Calculated properties

[r²SCAN] orthorhombic PdSr2RaO5 (Immm, #71), -0.8% uniaxial strain along [010]: maximum first-shell bond length around radium = 2.992 Å, average strain perpendicular to the loading direction = 0.156 %